Computed values

Task: estimate the DFT (r2SCAN) result for Na<sub>4</sub>In<sub>3</sub>AlSe<sub>8</sub> in R-3m, No. 166.
Answer: In 5s electron count per atom (filled states) 1.0, normalized first moment of the occupied In 5s projected density of states about the VBM -5.47 eV, In 5p electron count per atom (filled states) 1.6, Al 3p electron count per atom (filled states) 1.7, Se 4p electron count per atom (filled states) 4.8 and normalized first moment of the occupied Se 4p projected density of states about the VBM -1.82 eV